half-Heusler TiPtGe, (110)-plane biaxial strain: +1.5% by PBEsol => strain energy per atom 6.495 meV per atom, mean in-plane stress (negative in compression) 3.913 GPa
InGaAl2N4 (#12), 8 GPa by HSE06 => calculated energy gap 3.70 eV